Calculated properties

Compound  Space group  Functional  Atomic volume [Å³ per atom]
HfPt4S2Se8  Cm  rVV10  22.6
InGaAl3Sb5  Imm2  r2SCAN meta-GGA  30.4